| crystal | space group | case | theory | remark | result |
|---|---|---|---|---|---|
| Pt10Tl2AsP | Pmmm | - | DFT-PBEsol | - | E_f -0.20 eV atom⁻¹ |
| MgInAlO4 | R3m | (11-20) surface, 8.3 Å film | optB86b-vdW | doubtful: it includes the strain energy of another functional's geometry | γ_surf 1.45 J/m^2 |
| TeSe | C2 | (100) surface, 11.1 Å film | MS2 | - | electron work function 5.27 eV |
| C2TaW | P-6m2 | point defect Ta_W×, 32-atom supercell, elemental reference states | DFT-PBE | doubtful: it includes the strain energy of another functional's geometry | ΔE_f -1.13 eV |
| Ge2SbV | R3m | - | PET-MAD-S 1.6 (machine-learned potential) | - | mean atomic volume 19.8 Å³/atom |
| MgMn | Pm-3m | point defect Zn_Mn, on 1 of 16 sublattice sites | optB88-vdW | - | near-Fermi-level density of states (DOS, window half-width ≈ 0.4 eV) 0.910 states/eV per atom; spin polarization around the Fermi energy -6.36 %; total spin magnetic moment of the cell 4.684 Bohr magnetons; maximum spin magnetic moment on a single atom 3.616 Bohr magnetons |
| Bi3La5 | P63/mcm | - | r2SCAN+D4 | - | near-Fermi-level density of states (DOS, window half-width ≈ 0.4 eV) 0.916 states/eV per atom |
| NbMoReS6 | Cm | - | DFT-PBE | - | average electron effective mass 0.83 mₑ |